First-principles data

c-ZnS:Cl (F-43m) with Cl_S on 6.25% of S sites, 1.6×10²¹ cm⁻³, periodically doped with neutral impurities, r2SCAN cell parameters from before doping, excluding SOC
functional: TASK on r2SCAN geometries
remark: not checked against measurements
rigid-band EF − E_CBM of the pure host at equal electron concentration: 0.969 eV
rigid-band density of states at the Fermi level of the undoped host at the same electron concentration: 9.6e+21 per eV per cm³

amorphous In-Ga-Zn oxide (In:Ga:Zn = 1:1:2), Zn atom (bonded to 4 O; 3.07 Å from the defect) at an O vacancy (charge 0; the missing O was bonded to 2 Ga and 1 Zn; nearest metals Zn at 1.5 Å, Ga at 1.8 Å, Ga at 2.1 Å, Zn at 3.1 Å and Zn at 3.3 Å)
functional: r2SCAN meta-GGA
remark: such values missed their lab check; a learned potential made the glass; includes a lasting rearrangement of the glass
⁶⁷Zn quadrupole coupling C_Q (eQV_zz/h): -17.1 MHz
quadrupolar asymmetry: 0.47

H3PO4-assisted hydrolysis of the Si-O bond of Si(CH2CH2CF3)(OH)2-OSiH3 in water (cluster model of a low-k film or silane monolayer), associative pathway, 3 additional explicit waters, etchant concentration 1 mol/L
functional: ωB97M-V/C-PCM//B3LYP-D4
remark: this method missed its lab check
activation free energy at 25 °C (largest rise from the reactants or any earlier minimum): 103.9 kJ/mol
common logarithm of the transition-state theory (TST) rate per bond per second in 1 molar etchant at 25 °C: -5.4

GaAs [F-43m], substitutional Ge on the Ga site at the Ga-core 30° Shockley partial, Burgers vector 1/6⟨112⟩, line along ⟨110⟩, glide plane (111), core structure: glide set, with its core atoms paired along the line, one defect per 16.0 Å of line
functional: r2SCAN meta-GGA
nearest-neighbor distance of Ge in bulk, q = +1: 2.46 angstrom
Löwdin atomic charge on Ge in the bulk (q = +1): 0.25 e

cubic In2O3, complex of a substitutional Mg impurity at the In site and a substitutional Mo impurity at the In site (Mg_In–Mo_In), charge +1, spin 1/2, on the In site with 6 O at a mean 2.18 Å and the In site with 6 O at a mean 2.19 Å, about C1 symmetry, nucleus: O with 1 Mo at 1.94 Å and 3 In at 2.29 to 2.32 Å, 1.94 Å from the atom with the most spin
functional: HSE06 hybrid DFT
isotropic ¹⁷O hyperfine constant A_iso: -3.64 MHz
¹⁷O anisotropic hfi parameter (A∥ − a)/2: -7.37 MHz
quadrupolar coupling constant χ of oxygen-17: 2.77 MHz
η_EFG: 0.09
Voronoi spin population of the atom: 0.047 electrons
integrated p spin density inside the atomic PAW sphere: 0.020 electrons

an extra Au atom in amorphous Ti35Al15N50, relaxed from the largest voids, mean over sites
functional: r2SCAN meta-GGA
remark: a learned potential made the glass
QB(Au), relaxed site: -1.52 e
Bader atomic volume of Au in the relaxed resting position: 28.5 Å3
magnetic moment of Au at rest: 0 Bohr magnetons
shortest Au–X distance (X = any atom), relaxed geometry: 2.39 angstrom

carbon interstitial in the subsurface region of NiAl(100) (Al-terminated), C in its lowest-energy position at 2.15–4.3 Å depth, 1.5 atoms nm⁻²
functional: RPBE on rescaled rev-vdW-DF2 geometries
remark: the same calculation in rev-vdW-DF2 missed its lab check on pure metals; the clean slab may be magnetic
E_abs (C reference: CH4(g) − 2 H2(g), exothermic if < 0): 4.18 eV

TiSi2 [Fddd], randomly distributed Cl_Si substitutional defects, concentration 9% on the silicon sublattice, 6.2 per 100 sites overall
functional: DFT (PBEsol)
root mean square deviation (RMSD) of atomic positions from the lattice sites: 0.12 angstrom
greatest principal strain in any simulation cell with respect to the perfect crystal of equal volume, uncertain by ≤2 points: 0.7 %

amorphous Ga-Zn oxide (Ga:Zn = 2:1), Zn atom (bonded to 4 O; 3.92 Å from the defect) at interstitial H (charge -1; as a hydroxyl; nearest metals Ga at 2.4 Å, Ga at 2.4 Å, Ga at 2.7 Å, Zn at 2.8 Å and Ga at 3.1 Å)
functional: r2SCAN meta-GGA
remark: not checked against measurements; a learned potential made the glass; metals trap two of the electrons; includes a lasting rearrangement of the glass; without the cell's charged background, about 0.2 eV higher per unit of positive charge; with the core hole its sign may differ
Zn 1s XPS binding energy shift (initial-state approximation) referenced to the mean of all Zn sites in the defect-free film: 0.05 eV
initial-state ΔBE(Zn 1s) vs. the same atom without the defect: -0.02 eV

an extra N atom in amorphous Ta50C25N25, mean over cells, most stable site half filled in equilibrium with ideal N2 gas
functional: PBEsol on rescaled r2SCAN geometries
remark: not checked against measurements; a most stable site has a host atom moved to another place, and a lower one may have been missed; a cell of the glass isn't fully settled; a learned potential made the glass
base-10 logarithm of the gas pressure in bar at 25 °C: -60.9
base-10 logarithm of the gas pressure in bar at 100 °C: -46.8
base-10 logarithm of the gas pressure in bar at 400 °C: -21.9

amorphous 2:2:1 indium-gallium-zinc oxide, hydroxyl's O at interstitial H (charge +1)
functional: LAK with a full core hole on r2SCAN geometries
remark: such values missed their lab check; a learned potential made the glass; some sites include a lasting rearrangement of the glass
mean O K-edge onset energy of the 3 sites coordinated by 2 In and 1 Ga (at a cross section of 0.25 Mb, 1 eV broadening, aligned to the experimental ZnO peak): 533.90 eV
mean O K-edge onset energy of the 4 sites coordinated by 2 In and 1 Zn (at a cross section of 0.25 Mb, 1 eV broadening, aligned to the experimental ZnO peak): 533.36 eV
photon energy at which the O K-edge absorption cross-section rises to 0.25 Mb (mean of the 4 sites where the absorber is bonded to 3 In, 1 eV broadening, calibrated on the experimental ZnO peak): 533.09 eV
mean O K-edge onset energy of the 5 sites coordinated by 1 In and 1 Ga (at a cross section of 0.25 Mb, 1 eV broadening, aligned to the experimental ZnO peak): 533.57 eV
photon energy at which the O K-edge absorption cross-section rises to 0.25 Mb (mean of the 4 sites where the absorber is bonded to 1 In, 1 Ga and 1 Zn, 1 eV broadening, calibrated on the experimental ZnO peak): 533.96 eV
mean O K-edge onset energy of the 3 sites coordinated by 1 In and 1 Zn (at a cross section of 0.25 Mb, 1 eV broadening, aligned to the experimental ZnO peak): 533.22 eV

alpha-Al2O3 [R-3c], Ni on Al's site, charge 0, spin 1/2, about C1 symmetry, nucleus: O with 3 Al at 1.84 to 1.94 Å and 1 Ni at 1.94 Å, 1.94 Å from the atom with the most spin
functional: HSE06 hybrid DFT
¹⁷O principal hyperfine coupling constant (smallest in magnitude): -27.9 MHz
principal component of A(¹⁷O) with the second-largest magnitude: -28.0 MHz
¹⁷O principal hyperfine coupling constant (largest in magnitude): -51.5 MHz
core contribution to the ¹⁷O Fermi contact term: 5.16 MHz

fourth intermediate in the aqueous cleavage of the Si-N bond of SiF3-NHSiH3 (a cluster model of silicon nitride) by HF2⁻, 6 further explicit waters, etchant at 1 mol/L, associative path; at this point: adduct
functional: B3LYP-D4/C-PCM
distance between the central Si and the leaving N: 1.966 angstrom
Si–O distance to the incoming group: 1.770 angstrom
angle subtended at the central atom by the added group and the leaving group: 90 degrees

ZrB2 [P6/mmm], interstitial Si (Si_i)
functional: PBEsol on r2SCAN geometries
remark: not checked against measurements; may not be converged with the cell's size; it pushes an atom of B off its site
solution energy of Si relative to bulk Si: 7.29 eV

ZnO [P6_3mc], Al_Zn at an a-type edge threading dislocation, Burgers vector 1/3⟨11-20⟩, line along [0001], glide plane (1-100), core structure: 8 ring, one defect per 10.4 Å of line
functional: dielectric-dependent r2SCAN hybrid on r2SCAN geometries
remark: the same calculation in r2SCAN missed its lab check in Si
binding energy to the dislocation in charge state +1 (positive = attractive): 0.46 eV

amorphous 2:3:1 indium-gallium-zinc oxide, O atom (neighbours Ga at 1.81 Å (which has 4 O), Ga at 1.87 Å (4 O), Zn at 1.92 Å (4 O); 2.65 Å from the defect) at an O vacancy (charge 0; the missing O was bonded to 1 In, 2 Ga and 1 Zn; nearest metals In at 1.6 Å, Ga at 1.7 Å, Ga at 2.3 Å, Zn at 2.8 Å and Ga at 3.4 Å)
functional: r2SCAN with a full core hole
remark: such values missed their lab check; a learned potential made the glass
change in oxygen K-edge X-ray absorption onset energy from that of the same atom without the defect: -0.44 eV
centre-of-gravity shift of the O K-edge absorption spectrum with respect to the same atom in the defect-free cell: 0.09 eV